Computed values

Co3PdPt2 intermetallic (space group Amm2, no. 38), spins alternating (110) planes by PBEsol -> ρ 14.49 g/cm3, ⟨dNN⟩ 2.579 angstrom
BaScTi2O6 (barium scandium titanium oxide) (space group P4/mmm, no. 123) by r2SCAN -> ρ 5.215 g/cm3, ⟨dNN⟩ 2.082 angstrom, unit cell dimension a 3.921 angstrom, c 7.746 angstrom, average Sc-site bond length (12 nearest neighbors) 2.664 angstrom
SrGe2Te3 (space group Immm, no. 71) by PBEsol -> ρ 5.766 g/cm3, ⟨dNN⟩ 2.996 angstrom, unit cell dimension a 4.327 angstrom, lattice constant b 6.192 angstrom, c 13.23 angstrom, average Ge-site bond length (6 nearest neighbors) 3.041 angstrom
Sn2PbTe3 (tin lead telluride) (space group C2/c, no. 15) by r2SCAN -> ρ 6.903 g/cm3, ⟨dNN⟩ 3.188 angstrom, unit cell dimension a 7.876 angstrom, lattice constant b 13.63 angstrom, c 7.866 angstrom, angle β between the conventional lattice vectors a and c 109.4 degrees